First-principles data

| crystal | symmetry | case | method | remark | result |
|---|---|---|---|---|---|
| BaFe2O4 | Cmc21 | temperature: 300, grain: 50, mass of: Ba, mass: 55.9 | Boltzmann equation in r²SCAN+U, with Ba's mass set to 55.9 | without scattering by spins | b-axis lattice thermal conductivity κl at T = 300 K from Boltzmann transport theory in r2SCAN+U, with one element assigned a different mass 2.39 W m-1 K-1; κph ∥ c (300 K, phonon BTE, r2SCAN+U, mass of one atomic species changed) 2.79 W m-1 K-1; average lattice thermal conductivity for a grain size of 50 nm at 300 K (BTE, r2SCAN+U, atomic mass of one element changed) 1.66 W m-1 K-1 |
| Sr₃CuMnO₆ | C2/c, No. 15 | temperature: 300, mass of: Cu, mass: 300.0 | Boltzmann equation in r²SCAN+U, with Cu's mass set to 300 | without scattering by spins | b-axis lattice thermal conductivity κl at T = 300 K from Boltzmann transport theory in r2SCAN+U, with one element assigned a different mass 3.04 W m-1 K-1; κph ∥ c (300 K, phonon BTE, r2SCAN+U, mass of one atomic species changed) 4.63 W m-1 K-1 |
| Ca₂V₃O₈ | C2/m, No. 12 | temperature: 300, mass of: Ca, mass: 300.0 | Boltzmann equation in r²SCAN+U, with Ca's mass set to 300 | without scattering by spins | b-axis lattice thermal conductivity κl at T = 300 K from Boltzmann transport theory in r2SCAN+U, with one element assigned a different mass 3.93 W m-1 K-1; κph ∥ c (300 K, phonon BTE, r2SCAN+U, mass of one atomic species changed) 4.59 W m-1 K-1 |
| Ga₂VO₄ | Imma, No. 74 | temperature: 300, mass of: V, mass: 146.0 | Boltzmann equation in r²SCAN+U, with V's mass set to 146 | without scattering by electrons or spins | b-axis lattice thermal conductivity κl at T = 300 K from Boltzmann transport theory in r2SCAN+U, with one element assigned a different mass 24.01 W m-1 K-1; κph ∥ c (300 K, phonon BTE, r2SCAN+U, mass of one atomic species changed) 26.47 W m-1 K-1 |
| SrV₂O₅ | Pmmn, No. 59 | temperature: 300, grain: 50, mass of: O, mass: 160.0 | Boltzmann equation in r²SCAN+U, with O's mass set to 160 | without scattering by spins | b-axis lattice thermal conductivity κl at T = 300 K from Boltzmann transport theory in r2SCAN+U, with one element assigned a different mass 3.45 W m-1 K-1; κph ∥ c (300 K, phonon BTE, r2SCAN+U, mass of one atomic species changed) 2.19 W m-1 K-1; average lattice thermal conductivity for a grain size of 50 nm at 300 K (BTE, r2SCAN+U, atomic mass of one element changed) 2.33 W m-1 K-1 |
| LaCrTeO₆ | P3̄1c, No. 163 | temperature: 300, mass of: La, mass: 69.7 | Boltzmann equation in r²SCAN+U, with La's mass set to 69.7 | without scattering by spins | b-axis lattice thermal conductivity κl at T = 300 K from Boltzmann transport theory in r2SCAN+U, with one element assigned a different mass 9.76 W m-1 K-1; κph ∥ c (300 K, phonon BTE, r2SCAN+U, mass of one atomic species changed) 6.32 W m-1 K-1 |
| CaVO₂ | R3̄m, No. 166 | temperature: 300, mass of: Ca, mass: 137.0 | Boltzmann equation in r²SCAN+U, with Ca's mass set to 137 | without scattering by spins | b-axis lattice thermal conductivity κl at T = 300 K from Boltzmann transport theory in r2SCAN+U, with one element assigned a different mass 19.90 W m-1 K-1; κph ∥ c (300 K, phonon BTE, r2SCAN+U, mass of one atomic species changed) 16.13 W m-1 K-1 |
| LiCr(CO₃)₂ | R3̄, No. 148 | temperature: 300, grain: 20, mass of: Li, mass: 9.4 | Boltzmann equation in r²SCAN+U, with Li's mass set to 9.4 | without scattering by spins | b-axis lattice thermal conductivity κl at T = 300 K from Boltzmann transport theory in r2SCAN+U, with one element assigned a different mass 11.70 W m-1 K-1; κph ∥ c (300 K, phonon BTE, r2SCAN+U, mass of one atomic species changed) 3.95 W m-1 K-1; average lattice thermal conductivity for a grain size of 20 nm at 300 K (BTE, r2SCAN+U, atomic mass of one element changed) 4.50 W m-1 K-1 |
| VO | Pmmn, No. 59 | temperature: 300, mass of: O, mass: 162.0 | Boltzmann equation in r²SCAN+U, with O's mass set to 162 | without scattering by spins | b-axis lattice thermal conductivity κl at T = 300 K from Boltzmann transport theory in r2SCAN+U, with one element assigned a different mass 28.21 W m-1 K-1; κph ∥ c (300 K, phonon BTE, r2SCAN+U, mass of one atomic species changed) 25.16 W m-1 K-1 |
| Ag2NiMnO4 | P2/m | temperature: 300, mass of: Ag, mass: 27.0 | Boltzmann equation in r²SCAN+U, with Ag's mass set to 27 | without scattering by spins | b-axis lattice thermal conductivity κl at T = 300 K from Boltzmann transport theory in r2SCAN+U, with one element assigned a different mass 31.73 W m-1 K-1; κph ∥ c (300 K, phonon BTE, r2SCAN+U, mass of one atomic species changed) 35.22 W m-1 K-1 |
| NdFe3(BO3)4 | R32 | temperature: 300, mass of: Nd, mass: 40.0 | Boltzmann equation in r²SCAN+U, with Nd's mass set to 40 | without scattering by spins | b-axis lattice thermal conductivity κl at T = 300 K from Boltzmann transport theory in r2SCAN+U, with one element assigned a different mass 4.07 W m-1 K-1; κph ∥ c (300 K, phonon BTE, r2SCAN+U, mass of one atomic species changed) 4.65 W m-1 K-1 |
| ordered inverse spinel Mn₂TiO₄ | - | temperature: 300, grain: 50, mass of: Mn, mass: 24.0 | Boltzmann equation in r²SCAN+U, with Mn's mass set to 24 | without scattering by spins | b-axis lattice thermal conductivity κl at T = 300 K from Boltzmann transport theory in r2SCAN+U, with one element assigned a different mass 7.57 W m-1 K-1; κph ∥ c (300 K, phonon BTE, r2SCAN+U, mass of one atomic species changed) 8.06 W m-1 K-1; average lattice thermal conductivity for a grain size of 50 nm at 300 K (BTE, r2SCAN+U, atomic mass of one element changed) 3.70 W m-1 K-1 |
| WO₂F | C2/c, No. 15 | temperature: 300, grain: 50, mass of: F, mass: 1.0 | Boltzmann equation in r²SCAN+U, with F's mass set to 1 | without scattering by spins | b-axis lattice thermal conductivity κl at T = 300 K from Boltzmann transport theory in r2SCAN+U, with one element assigned a different mass 20.03 W m-1 K-1; κph ∥ c (300 K, phonon BTE, r2SCAN+U, mass of one atomic species changed) 20.68 W m-1 K-1; average lattice thermal conductivity for a grain size of 50 nm at 300 K (BTE, r2SCAN+U, atomic mass of one element changed) 13.82 W m-1 K-1 |
| MgMo₂O₄ | Fd3̄m, No. 227 | temperature: 300, mass of: Mg, mass: 40.1 | Boltzmann equation in r²SCAN+U, with Mg's mass set to 40.1 | without scattering by spins | b-axis lattice thermal conductivity κl at T = 300 K from Boltzmann transport theory in r2SCAN+U, with one element assigned a different mass 31.41 W m-1 K-1; κph ∥ c (300 K, phonon BTE, r2SCAN+U, mass of one atomic species changed) 31.41 W m-1 K-1 |
| Cu₂Ta₂O₇ | P1̄, No. 2 | temperature: 300, grain: 50, mass of: Ta, mass: 92.9 | Boltzmann equation in r²SCAN+U, with Ta's mass set to 92.9 | without scattering by spins | b-axis lattice thermal conductivity κl at T = 300 K from Boltzmann transport theory in r2SCAN+U, with one element assigned a different mass 1.85 W m-1 K-1; κph ∥ c (300 K, phonon BTE, r2SCAN+U, mass of one atomic species changed) 1.79 W m-1 K-1; average lattice thermal conductivity for a grain size of 50 nm at 300 K (BTE, r2SCAN+U, atomic mass of one element changed) 1.75 W m-1 K-1 |
| Nd2CoPtO6 | P21/c | temperature: 300, grain: 50, mass of: Nd, mass: 45.0 | Boltzmann equation in r²SCAN+U, with Nd's mass set to 45 | without scattering by spins | b-axis lattice thermal conductivity κl at T = 300 K from Boltzmann transport theory in r2SCAN+U, with one element assigned a different mass 6.07 W m-1 K-1; κph ∥ c (300 K, phonon BTE, r2SCAN+U, mass of one atomic species changed) 6.95 W m-1 K-1; average lattice thermal conductivity for a grain size of 50 nm at 300 K (BTE, r2SCAN+U, atomic mass of one element changed) 4.12 W m-1 K-1 |